First-principles data

One impact of a neutral 75 eV Ar atom on monolayer MoS2 (incident along the normal, aimed at a point 0.1 Å from the middle of the widest gap between the top atoms, on a line that passes 1.73 Å from S at the top and 1.87 Å from S at the top, slab at 0 K) was studied in r²SCAN molecular dynamics (remark: not checked against measurements; one trajectory, not a mean), where its kinetic energy of the transmitted Ar equals 49.99 eV, its share of its energy that the transmitted Ar keeps equals 66.7 %, its exit angle of the transmitted Ar (from the normal) equals 1 degrees and its scattering angle of the transmitted Ar (from its incident direction) equals 1 degrees.